Calculated properties

According to vdW-DF-cx, InGaAt6 (C2) (remark: doubtful: it includes the strain energy of another functional's geometry) has an excess enthalpy over a mechanical mixture of C2/m InAt3 and C2/m GaAt3 of 4.130 meV per atom.